DFT results

Pd2Si4TaV (P4/mmm) was studied in DFT-r2SCAN, where its atomic volume equals 13.8 Å³/atom.

AgInMg2Se4 (I-42m) (at a pressure of 2 GPa) was studied in DFT-r2SCAN, where its volumetric strain equals -3.629 %.

Within r2SCAN+SOC, molybdic anhydride (P63) ((10-10) biaxial strain, ε∥ = +2.4%, ε⊥ = 0) is found to have a ΔE vs. the undeformed cell of 8.414 meV/atom and a direction-averaged in-plane stress σip (positive for tension) of 4.305 GPa.

Ni2PtRu3 (P3m1) was studied in DFT-r2SCAN (remark: without LO-TO splitting), where its highest optical phonon frequency at Γ equals 274 cm⁻¹.